## interfacial Pt_Ni in NiGe(101)/Ge(111), incorporated dose: 1.79x10^14 at/cm2
DFT-HSE06 results
remark: an idealized interface; the same calculation in r2SCAN failed its lab check
electron injection barrier at the contact: 0.43 eV
hole Schottky barrier height: 0.32 eV

## Pca21 ZrO2(210) on P-6m2 WN(0001)
r2SCAN+rVV10 results
remark: an idealized interface; this method failed its lab check
inverse interfacial capacitance density in the static limit: -1.8 m²/F
ΔEOT (relaxed ions): -0.6 angstrom

## MoRh3 on GaP(001)
r2SCAN with HSE06 band edges results
remark: this method failed its lab check
Schottky barrier height for electrons: 1.29 eV
Schottky barrier height for holes: 0.95 eV

## rhombohedral ZnTiO3 (0001) grown on orthorhombic GeSe (100)
r2SCAN+rVV10 results
interface separation energy: 0.59 J m⁻²
shortest interatomic distance across the interface: 2.58 angstrom
interface dipole Δ: 0.56 eV

## Ga2AsSb (110)/Cd interface
DFT-r2SCAN results
specific interface energy γi: 0.47 J m⁻²

## Ni (111) deposited on CaO (110) (rock salt structure)
r2SCAN+rVV10 results
separation between the metal and substrate slabs: 2.28 angstrom

## O-terminated diamond (001)/ScGa2 interface
DFT-r2SCAN results
specific interface energy γi: -3.95 J m⁻²

## interface of CdSe with In0.75Ga0.25P0.375Sb0.625, pseudomorphic on GaSb(110)
HSE06+SOC results
valence-band offset (CdSe minus In0.75Ga0.25P0.375Sb0.625): -1.267 eV
theoretical Eg(CdSe): 1.389 eV